amorphous InGaZnO4 quenched at 270 K/ps, O atom (bonded to 3 In and 1 Zn; 3.32 Å from the defect) at an O vacancy holding one H (charge +1; as H on metal; the missing O was bonded to 2 In and 2 Ga; nearest metals Ga at 1.8 Å, In at 2.1 Å, Ga at 2.3 Å, In at 2.5 Å and In at 3.6 Å) by DFT-r2SCAN (remark: such values missed their lab check; a learned potential made the glass; the sign means little, as η is near 1) => oxygen-17 quadrupolar coupling C_Q -1.91 MHz, quadrupolar asymmetry 0.95
amorphous In-Ga-Zn-O (In:Ga:Zn = 2:2:1), O atom (bonded to 2 In and 2 Ga at 1.89 to 2.36 Å), quenched structure 2, no defects by HSE06 on r2SCAN geometries (remark: such values missed their lab check; a learned potential made the glass; the sign means little, as η is near 1) => oxygen-17 quadrupolar coupling C_Q 3.03 MHz
amorphous In-Ga-Zn-O (In:Ga:Zn = 2:1:1), O atom (bonded to 2 In and 1 Ga; 2.75 Å from the defect) at an O vacancy holding one H (charge +1; as H on metal; the missing O was bonded to 2 Ga and 1 Zn; nearest metals Ga at 1.8 Å, Zn at 1.9 Å, Ga at 2.6 Å, Ga at 2.7 Å and Ga at 3.7 Å) by DFT-r2SCAN (remark: such values missed their lab check; a learned potential made the glass) => oxygen-17 quadrupolar coupling C_Q 5.26 MHz, quadrupolar asymmetry 0.11
amorphous In-Ga-Zn-O (In:Ga:Zn = 1:1:2), O atom (bonded to 2 In and 2 Zn; 2.94 Å from the defect) at interstitial H (charge -1; as H on metal; nearest metals Ga at 1.6 Å, Zn at 1.9 Å, Zn at 2.3 Å, In at 3.0 Å and Zn at 3.2 Å) by DFT-r2SCAN (remark: such values missed their lab check; a learned potential made the glass; usually not the lowest form at this charge; includes a lasting rearrangement of the glass) => oxygen-17 quadrupolar coupling C_Q -1.87 MHz, quadrupolar asymmetry 0.03
amorphous ternary oxide containing indium and zinc in a mole ratio of 2 to 1, O atom (bonded to 4 In; 3.53 Å from the defect) at interstitial H (charge +1; as a hydroxyl; nearest metals Zn at 2.3 Å, In at 2.6 Å, In at 2.7 Å, In at 2.8 Å and In at 2.8 Å) by DFT-r2SCAN (remark: such values missed their lab check; a learned potential made the glass) => oxygen-17 quadrupolar coupling C_Q -1.91 MHz, quadrupolar asymmetry 0.83
amorphous In-Ga-Zn oxide (In:Ga:Zn = 3:1:2), O atom (neighbours Zn at 1.93 Å (which has 4 O), Zn at 2.11 Å (4 O), In at 2.18 Å (5 O), In at 2.33 Å (5 O); 2.49 Å from the defect) at an O vacancy (charge +2; the missing O was bonded to 1 In and 3 Zn; nearest metals Zn at 2.2 Å, In at 2.3 Å, Zn at 2.5 Å, Zn at 2.5 Å and Zn at 3.4 Å) by HSE06 on r2SCAN geometries (remark: such values missed their lab check; a learned potential made the glass) => oxygen-17 quadrupolar coupling C_Q 2.56 MHz, quadrupolar asymmetry 0.78
amorphous In-Ga-Zn oxide (In:Ga:Zn = 3:1:1), O atom (bonded to 2 In and 2 Ga; 2.77 Å from the defect) at interstitial H (charge -1; as H on metal; nearest metals Zn at 1.7 Å, In at 1.9 Å, In at 3.0 Å, In at 3.3 Å and Ga at 3.4 Å) by HSE06 on r2SCAN geometries (remark: such values missed their lab check; a learned potential made the glass; usually not the lowest form at this charge) => oxygen-17 quadrupolar coupling C_Q 3.41 MHz
amorphous In-Ga-Zn-O (In:Ga:Zn = 1:1:4), O atom (bonded to 1 Ga and 2 Zn; to 1 Ga and 3 Zn without the defect; 1.57 Å from the defect) at interstitial H (charge +1; as a hydroxyl; nearest metals Zn at 2.3 Å, Zn at 2.4 Å, Zn at 2.4 Å, In at 2.5 Å and Zn at 2.6 Å) by HSE06 on r2SCAN geometries (remark: such values missed their lab check; a learned potential made the glass; includes a lasting rearrangement of the glass) => oxygen-17 quadrupolar coupling C_Q 3.72 MHz
amorphous ternary oxide containing indium and gallium in a mole ratio of 1 to 1, O atom (bonded to 3 In and 1 Ga; to 4 In and 1 Ga without the defect; 2.62 Å from the defect) at an O vacancy holding one H (charge +1; as H on metal; the missing O was bonded to 4 In; nearest metals In at 2.2 Å, In at 2.3 Å, In at 2.4 Å, In at 2.5 Å and In at 3.7 Å) by HSE06 on r2SCAN geometries (remark: such values missed their lab check; a learned potential made the glass) => oxygen-17 quadrupolar coupling C_Q 4.41 MHz
amorphous In-Ga-Zn-O (In:Ga:Zn = 4:2:3), O atom (bonded to 3 In; to 3 In and 1 Zn without the defect; 2.69 Å from the defect) at interstitial H (charge -1; as H on metal; nearest metals Zn at 1.6 Å, In at 1.9 Å, In at 2.4 Å, In at 3.1 Å and In at 3.2 Å) by DFT-r2SCAN (remark: such values missed their lab check; a learned potential made the glass; usually not the lowest form at this charge; includes a lasting rearrangement of the glass; the sign means little, as η is near 1) => oxygen-17 quadrupolar coupling C_Q -3.75 MHz, quadrupolar asymmetry 0.94
amorphous In-Ga-Zn-O (In:Ga:Zn = 5:1:3), O atom (bonded to 3 In and 1 Zn; 3.53 Å from the defect) at an O vacancy holding two H (charge +2; as one H on metal and a hydroxyl; the missing O was bonded to 2 In and 1 Zn; nearest metals In at 2.0 Å, In at 2.1 Å, Zn at 2.3 Å, In at 3.2 Å and Zn at 3.3 Å) by HSE06 on r2SCAN geometries (remark: such values missed their lab check; a learned potential made the glass) => oxygen-17 quadrupolar coupling C_Q -0.92 MHz
amorphous In-Ga-Zn oxide (In:Ga:Zn = 2:3:1), O atom (bonded to 2 In, 1 Ga and 1 Zn; 3.21 Å from the defect) at an O vacancy holding one H (charge -1; as H on metal; the missing O was bonded to 1 In and 2 Ga; nearest metals Ga at 2.0 Å, In at 2.1 Å, Ga at 2.2 Å, Ga at 2.6 Å and Ga at 3.4 Å) by HSE06 on r2SCAN geometries (remark: such values missed their lab check; a learned potential made the glass; it may ionize in a larger cell; metals trap two of the electrons, and in HSE06 such forms are almost never as stable as charge +1) => oxygen-17 quadrupolar coupling C_Q -3.56 MHz